First-principles data

Compound & Symmetry & Case & Theory & Remark & CBM effective mass [m_e] \\
\hline
Ga$_4$YN$_5$ & Immm, orthorhombic & - & AM05 & - & 0.38 \\
Sn$_2$ZrS$_6$ & C2/m, monoclinic & under biaxial strain of -1.5% in the (001) plane & r2SCAN+D3(BJ) & - & 0.73 \\
K2AgAlCl6 & Fm-3m & -0.8% biaxial strain in the (001) plane & DFT-PBEsol & - & 0.31 \\
MoSeS & P-6m2, hexagonal & under biaxial strain of +0.75% in the (0001) plane & GFN1-xTB (tight binding) & doubtful: it relaxed to a cell whose proportions differ from the given one's by over 8% & 1.19 \\
Ti$_2$PbSrO$_6$ & P4/mmm, tetragonal & ε$_{biax}$ = +2% in the (001) plane, all other strains zero & DFT-r2SCAN & doubtful & 0.70 \\
AlBNAs & P-6m2, hexagonal & - & PBEsol+D3(BJ) & - & 0.16 \\
ZrCaO$_2$I$_2$ & P4mm, tetragonal & P = 0.5 GPa & PBE+D3(BJ) & - & 0.78 \\
ordered PbS$_{0.5}$Se$_{0.5}$ & R3m, rhombohedral & - & DFT-PBEsol & - & 0.41 \\
GeSi3O8 & Cmmm & - & revTPSS & - & 0.38 \\
Zr$_5$SiN$_8$ & I-4, tetragonal & - & mBJ & - & 1.31 \\
MgMnSe$_2$ & R3m, rhombohedral & - & DFT-PBEsol & not the ground state & 3.04 \\
Cs4ZrSnI12 & R-3m & +2.25% biaxial strain in the (11-20) plane, other dimensions held & DFT-PBE & - & 0.53 \\